Calculated properties

Cd2SbTaAs4 (Pmm2) was studied in r2SCAN0, where its theoretical band gap E_g equals 0.00 eV.
Within WC, LaAgSTe (P21/c) is found to have an orientationally averaged effective hole mass (harmonic average) of 0.323 m0.